Simulation summary

Task: estimate the RPBE result for Rh3/Ru(0001) (no chemical reaction with the support) (remark: the same calculation in r2SCAN+rVV10 missed its lab check).
Answer: energy of the heaped or upright form less the flat-lying form 1.96 eV

Task: estimate the r2SCAN+rVV10 on r2SCAN geometries result for one impact of a neutral 50 eV Ar atom on a-SiO2 surface model carrying 1.4 free OH per square nanometre (incident at 30° from the normal, on a line that passes 1.84 Å from O 1.0 Å below the top and 1.53 Å from O 2.8 Å below the top, slab at 0 K, at the moment of the greatest force on the projectile) (remark: not checked against measurements; one trajectory, not a mean; a learned potential made the glass).
Answer: potential energy (relative to the slab at rest and the projectile far away) 19.37 eV

Task: estimate the PBEsol on r2SCAN geometries result for Mo on Al's site at the antiphase boundary on (110) in RhAl (Pm-3m) (with a shift of 1/2[1-11], after sliding sideways from the ideal structure) (remark: not checked against measurements; the guest's magnetic state differs between sites).
Answer: segregation energy (on the site nearest the fault plane, negative if bound) -1.184 eV

Task: estimate the DFT-HSE06 result for the β-Ga2O3 (-312)-TB (remark: not checked against measurements; a lower structure may exist).
Answer: work of separation 1.47 J/m²

Task: estimate the RPBE result for regular silicon-oxygen bond near the interface of amorphous HfO2 on amorphous SiO2 (1.3 Å into the amorphous SiO2 from interface 1, total charge 0, reaction: Si-O + a free H atom → Si• + H-O) (remark: one path at one site in one model; the bonds that change differ from those named; the path may cross electronic states; an end point may not be fully relaxed; more than one step, with one saddle converged; not checked against measurements).
Answer: forward barrier 1.68 eV

Task: estimate the rev-vdW-DF2 result for SiN adsorbed on the (111) facet of NiSi2 with Si as the terminating layer.
Answer: shortest bond from adsorbate N to surface Si 1.68 Å, shortest bond from adsorbate N to surface Ni 2.15 Å, shortest bond from adsorbate Si to surface Ni 2.48 Å, shortest bond from adsorbate Si to surface Si 2.56 Å and N-Si bond length within the adsorbate 1.69 Å

Q: What does r2SCAN-D4//ωB97X-D3(BJ) give for gaseous SeF5 (name: selenium pentafluoride) (remark: this method's mean absolute error is over its lab check's limit)?
A: The adiabatic electron affinity is 4.99 eV.

Task: estimate the r2SCAN+rVV10 result for Cr(CO)6 adsorbate on non-crystalline Al2O3 with an areal density of 7.2 OH groups per nm² (molecular adsorption, coverage 0.90 nm⁻²) (remark: one small patch, and a learned potential made the glass; the surface is metastable, as it has a lower form; a bond of the surface opens).
Answer: shortest hydrogen bond (O-H···O, from the surface's H to the acceptor) 2.02 Å and largest change in Cr-C bond length on adsorption -0.022 Å

Task: estimate the transition-state theory on RPBE//r2SCAN+rVV10 result for the reaction O-ZrCl3* + H2O → O-ZrCl2(OH)* + HCl (co-reactant's ligand exchange; following O-H* + ZrCl4 → O-ZrCl3* + HCl; the grafted Zr is bonded to one O and one OH of the surface) on amorphous InGaZnO4 with 6.9 OH per nm² (1.16 nm² cell) (remark: r2SCAN+rVV10 missed its lab check on barriers; a higher saddle may lie on the way; one patch of a glass that a learned potential made; other bonds change too; the products lie above the transition state; the reference surface relaxed to a lower form).
Answer: log10 of the rate of crossing the barrier in s⁻¹ (from the gas at 1 Torr, per free site, 200 °C) -0.2, log10 of the rate of crossing the barrier in s⁻¹ (from the gas at 1 Torr, per free site, 300 °C) 0.4, log10 of the rate of crossing the barrier in s⁻¹ (from the gas at 1 Torr, per free site, 400 °C) 0.9, log10 of the rate constant of crossing the barrier in s⁻¹ (from the adsorbed state, 100 °C) 2.1, log10 of the rate constant of crossing the barrier in s⁻¹ (from the adsorbed state, 200 °C) 4.5 and log10 of the rate constant of crossing the barrier in s⁻¹ (from the adsorbed state, 300 °C) 6.1

Task: estimate the r2SCAN+rVV10 result for hydroxylated monoclinic ZrO2(-111), with 4.5 bridging OH per nm², after replacing 0.8 OH per nm² by F (1.33 nm² cell).
Answer: mean Bader charge before the modification (surface Zr bonded to 1 F of the added atoms) 2.67 e, mean Bader charge after the modification (surface Zr bonded to 1 F of the added atoms) 2.71 e, mean length of the intact back bonds to O before the modification (surface Zr bonded to 1 F of the added atoms) 2.177 Å and mean length of the intact back bonds to O after the modification (surface Zr bonded to 1 F of the added atoms) 2.194 Å

Q: What does HSE06 on r2SCAN geometries give for an O atom (bonded to 1 In and 2 Ga; 3.49 Å from the defect) at an O vacancy holding two H (charge +2; as one H on metal and a hydroxyl; the missing O was bonded to 1 Ga and 3 Zn; nearest metals Ga at 1.7 Å, Zn at 2.1 Å, Zn at 2.2 Å, Zn at 2.7 Å and Ga at 3.0 Å) in amorphous In-Ga-Zn-O (In:Ga:Zn = 1:3:2) (remark: such values missed their lab check; a learned potential made the glass; includes a lasting rearrangement of the glass)?
A: The quadrupole coupling C_Q of ¹⁷O is 4.24 MHz.

Task: estimate the ωB97X-D3(BJ) result for gaseous La(iPrCp)⁻ (doublet, anion of: (isopropylcyclopentadienyl)lanthanum).
Answer: shortest La-C distance (center to ligand) 2.723 Å and longest La-C distance (center to ligand) 2.804 Å

Q: What does harmonic transition-state theory on RPBE//rev-vdW-DF2 give for the loss of one H atom from adsorbed CHCHNH to the Al/Ni-terminated NiAl(110) surface, leaving CHCHN* and H*?
A: The log10 of the forward rate constant in s⁻¹ (200 °C) is -2.4, the log10 of the forward rate constant in s⁻¹ (300 °C) is 0.3, the log10 of the forward rate constant in s⁻¹ (400 °C) is 2.2 and the log10 of the backward rate constant in s⁻¹ (300 °C, per site at unit coverages) is 3.3.

Task: estimate the r2SCAN with spin–orbit coupling + Boltzmann transport with a constant mean free path result for CaGa2 (#194) (r²SCAN geometry) (remark: the same calculation in r2SCAN missed its lab check; the mean Hall coefficient's sign depends on the scattering that is assumed).
Answer: ordinary weak-field Hall coefficient at 295 K (negative if electron-like) (field along a) -0.802 ×10⁻¹⁰ m³/C, ordinary weak-field Hall coefficient at 295 K (negative if electron-like) (field along c) -18.7 ×10⁻¹⁰ m³/C and ordinary weak-field Hall coefficient at 295 K (negative if electron-like) (averaged over directions) -6.77 ×10⁻¹⁰ m³/C

Q: What does PBEsol ΔSCF on r2SCAN+rVV10 geometries give for an O atom (bonded to C, and to Hf of the surface; accepting an H bond from O) of intact adsorbed hexafluoroacetylacetone (enol) on fluorinated (-111) facet of m-HfO2 (θ_F = 18.3 nm⁻²) (0.76 nm⁻² coverage) (remark: not checked against measurements; the surface is metastable, as it has a lower form; a bond of the surface opens)?
A: The core-level O 1s binding-energy shift (relative to O bonded to C in gaseous Hhfac) is 0.09 eV.

Task: estimate the PBEsol ΔSCF on HSE06 geometries result for a Si atom (bonded to 1 H at 1.47 Å and 3 Si at 2.33 to 2.34 Å; 1.0 Å into the Si from the interface) in a stack of Si(001) with an overlayer of Si4O5N2 (remark: atoms' shifts narrowly missed their lab check; one small model of the interface; the frozen core made Si's shifts 12% too large in test molecules).
Answer: core-level Si 2p binding-energy shift (relative to the mean line inside the Si) -0.11 eV, initial-state part of the Si 2p shift (relative to the mean line inside the Si) -0.45 eV and final-state (screening) part of the Si 2p shift (relative to the mean line inside the Si) 0.34 eV

Q: What does PBEsol ΔSCF on r2SCAN+rVV10 geometries give for an O atom (bonded to N, and to W of the surface) of intact adsorbed NO on bare W(110) (coverage 0.88 per nm²) (remark: its lab check passed, but had no case like this; at best metastable, as a reacted form is lower)?
A: The core-level O 1s binding energy (from the Fermi level, calibrated to one measured line) is 530.99 eV.

Q: What does rev-vdW-DF2 give for Zr(CH3)Cp2 adsorbed on Si-terminated ZrSi2(021) (axes c < a < b)?
A: The shortest bond from adsorbate Zr to surface Si is 2.91 Å, the shortest bond from adsorbate C to surface Si is 1.96 Å, the shortest bond from adsorbate C to surface Zr is 2.81 Å, the longest Zr-C bond length within the adsorbate is 2.82 Å, the Zr-H bond length within the adsorbate is 2.20 Å and the longest C-C bond length within the adsorbate is 1.42 Å.

Q: What does r2SCAN + transition-state theory with r2SCAN vibrations give for Ni5Al3 (#65) (stoichiometric, a < b) (remark: this method missed its lab check on diffusion in compounds; a lower path may exist)?
A: The Arrhenius activation energy at 300 °C of the net-transport (not tracer) diffusivity of Al (along c) is 2.97 eV, the log10 of the net-transport (not tracer) diffusivity of Al in cm²/s at 100 °C (along c) is -41.1, the log10 of the net-transport (not tracer) diffusivity of Al in cm²/s at 300 °C (along c) is -27.1, the log10 of the net-transport (not tracer) diffusivity of Al in cm²/s at 400 °C (along c) is -23.2, the prefactor of the net-transport (not tracer) diffusivity of Al (along c) is 0.1 cm²/s and the activation volume of the net-transport (not tracer) diffusivity of Al (along c) is 0.70 atomic volumes.

Q: What does scalar-relativistic LDA give for a pair of neutral Pt and Pb atoms in vacuum (lowest electronic state found, relative to the separated-atom limit) (remark: not checked against measurements; lacks spin-orbit coupling, which matters here)?
A: The interaction energy (2 Å apart) is -2.339 eV and the interaction energy (2.2 Å apart) is -4.976 eV.

Task: estimate the transition-state theory on r2SCAN+rVV10 result for the reaction C3H8(g) → CH(CH3)2* + H* (dissociative adsorption; CH(CH3)2 goes to the Ga adatom and H to the N rest atom) at an adatom and the nearest rest atom (bare Ga and bare N) on clean GaN(000-1)-(2×2) with Ga adatoms (lateral cell area of 1.05 nm²) (remark: this method missed its lab check on barriers).
Answer: log10 of the rate of crossing the barrier in s⁻¹ (from the gas at 1 Torr, per free site, 700 °C) -1.3, log10 of the rate of crossing the barrier in s⁻¹ (from the gas at 1 Torr, per free site, 900 °C) -0.7, log10 of the rate of crossing the barrier in s⁻¹ (from the gas at 1 Torr, per free site, 1100 °C) -0.2, log10 of the rate constant of crossing the barrier in s⁻¹ (from the adsorbed state, 700 °C) 7.1, log10 of the rate constant of crossing the barrier in s⁻¹ (from the adsorbed state, 900 °C) 8.0 and log10 of the rate constant of crossing the barrier in s⁻¹ (from the adsorbed state, 1100 °C) 8.7

Q: What does transition-state theory on ωB97M-V//PBE0-D3(BJ) with Lindemann falloff give for the gas-phase reaction Zr(N(CH3)2)3Cp → Zr(CH3NCH2)(N(CH3)2)Cp + HN(CH3)2 (remark: this method missed its lab check on main-group rates; the saddle lies below the separated products)?
A: The log10 of the rate constant in s⁻¹ (300 °C, in 100 Pa of N2) is 0.3.

Task: estimate the r2SCAN + Boltzmann transport result for MnP-type NiSi(010) roughened by a half-monolayer strip of its own atoms between two straight steps (step edges separated by terraces of approximately 11.1 Å, cell area in the surface plane 114 Å²) (remark: this method missed its lab check on pure metals; the bare face reconstructs in this cell).
Answer: diffuseness 1 - p of electron scattering (share of drift momentum lost, 0 if specular) 0.691, added resistivity times thickness per surface of a thick film (averaged over current directions) 14.99 μΩ cm nm, added resistivity times thickness per surface of a thick film (current along [100], parallel to the steps) 8.31 μΩ cm nm and added resistivity times thickness per surface of a thick film (current along [001], across the steps) 21.77 μΩ cm nm

Q: What does ωB97M-V/SMD//B3LYP-D4 give for the aqueous-phase hydrolysis of the Zr-O linkage by H3O⁺ in the Zr(OH)2F-OZr(OH)3 cluster representing ZrO2 (reactants plus 3 explicit H2O, etchant conc. 1 M, hydrolysis route) (remark: this method missed its lab check; includes the metal's uptake of water; the metal may hold too few waters; forms with a further bridge, which can be much lower, were left out)?
A: The electronic energy of the reactant complex relative to the separated reactants is -189.7 kJ/mol, the electronic energy of the transition state relative to the separated reactants (Zr-O breaks) is -130.0 kJ/mol and the electronic energy of the product complex relative to the separated reactants is -146.8 kJ/mol.

Task: estimate the optB88-vdW//rev-vdW-DF2 result for cleavage of fluorine from surface-bound TiF3, with TiF2 and F both staying adsorbed, on C54-TiSi2(111) terminated by silicon (remark: the same calculation in rev-vdW-DF2 missed its lab check; the saddle has no imaginary mode on a rigid slab).
Answer: activation barrier from the adsorbed reactant 0.61 eV

Q: What does CCSD(T)//ωB97X-D3(BJ) give for the gas-phase dissociation CF3Br → CF3 + Br (remark: not checked against measurements)?
A: The bond dissociation energy at 0 K is 2.96 eV.

Q: What does LC-ωPBE-D3(BJ)/SMD//B3LYP-D4 give for the reaction of CH3C(O)OOH with SiH(SiH3)3 in water to give CH3COOH and Si(OH)(SiH3)3 (1 M undissociated species in pure water, implicit solvent only) (remark: checked against only a few measurements)?
A: The Gibbs energy of reaction at 25 °C is -396.7 kJ/mol.

Task: estimate the HSE06 + Boltzmann transport with a constant mean free path result for Li3Pd (Fm-3m) (r2SCAN structure) (remark: the same calculation in r2SCAN missed its lab check).
Answer: apparent carrier density from the size of the mean Hall coefficient at 295 K 2.24 ×10²² cm⁻³ and Hall mobility at 295 K per nm of mean free path 2.10 cm²/(V s)

Q: What does rev-vdW-DF2 with HSE06 band edges give for W substituting for Si (WSi) in ordered Ge0.25Si0.75 (#115) (ordered alloy, Wyckoff 1c, site coordination 4 Si, d_avg = 2.36 Å, all Δμ = 0 vs. the pure elements) (remark: not checked against measurements)?
A: The formation energy with Fermi level in mid gap is 3.65 eV and the most stable charge with Fermi level in mid gap is 0.00 e.

Task: estimate the r2SCAN ΔSCF result for C on N's site next to C on N's site in β-Si3N4 (P63/m) (charge 0, on the N site with 3 Si at 1.73 Å, atom: C with 1 C at 1.70 Å and 3 Si at 1.88 Å, part of the defect) (remark: such values missed their lab check).
Answer: core-level C 1s binding-energy shift (relative to C on Si's site at charge 0) -5.97 eV, initial-state part of the C 1s shift (relative to C on Si's site at charge 0) -5.63 eV and final-state (screening) part of the C 1s shift (relative to C on Si's site at charge 0) -0.34 eV

Task: estimate the harmonic transition-state theory on RPBE//rev-vdW-DF2 result for the reaction Mo(CH2CHCH2)Cp(CO)2* → Mo(CH2CHCH2)Cp(CO)* + CO* on Mo(110) precovered with 2.9 CH2CHCH2 per nm² (lateral cell area: 1.75 nm²) (remark: the layer rearranges into a higher form than its reference, and a lower one may exist; an adsorbed state may be short-lived; the search may have missed a lower arrangement of the layer; only an estimate, as no saddle converged; may be too fast, as any rise to the separated fragments isn't counted; the reactant is unbound in this method, so this means little).
Answer: log10 of the forward rate constant in s⁻¹ (200 °C) 7.6, log10 of the forward rate constant in s⁻¹ (300 °C) 8.5 and log10 of the forward rate constant in s⁻¹ (400 °C) 9.2

Q: What does r2SCAN-D4//ωB97X-D3(BJ) give for the gas-phase ion-pair formation e⁻ + AlMe(NiPr2) → Al(NiPr2)⁺ + CH3⁻ + e⁻ (remark: not checked against measurements)?
A: The thermochemical threshold energy at 0 K is 9.00 eV.